First-principles data

O vacancy near the interface of SiO2 on the polar faces of Al0.25Ga0.75N, amorphous SiO2 on Al0.25Ga0.75N(000-1) (N face), interface no. 2, 5.8 Å from the interface into the SiO2, site with 2 Si nearest neighbours; TASK (remark: one site in one model; a metastable level in HSE06; a nearby site is lower; a lower state of another sort isn't counted; the same calculation in HSE06 missed its lab check); defect transition level (+1/0) above EV of Al0.25Ga0.75N: 0.86 eV
two-Si-coordinated N dangling bond with extra F near the interface of Si3N4 and the polar faces of Al0.25Ga0.75N, 4.6 Å into amorphous Si3N4 from interface 2 (N face, (000-1), of Al0.25Ga0.75N); HISS (remark: one site in one model; a metastable level in HSE06; a lower structure may be missing; a nearby site is lower; a lower state of another sort isn't counted; the defect moves or rebonds away from this site; the carrier is trapped on other atoms nearby; the same calculation in HSE06 missed its lab check); defect transition level (+1/0) above EV of Al0.25Ga0.75N: 1.89 eV
Al2O3/Al0.25Ga0.75N(0001) with N_O near the interface, interface 1: amorphous Al2O3 on the (0001) Ga-terminated face of Al0.25Ga0.75N, site 1.0 Å into the Al2O3, bonded to 2 Al + 1 Ga; DFT-HSE06 (remark: one site in one model; this method missed its lab check); defect transition level (0/-1) above EV of Al0.25Ga0.75N: 2.42 eV; (0/-1) charge transition level below the CBM of Al0.25Ga0.75N: 1.30 eV; (0/-1) charge transition level above the VBM of amorphous Al2O3: 2.73 eV; conduction band minimum of amorphous Al2O3 minus the (0/-1) charge transition level: 2.71 eV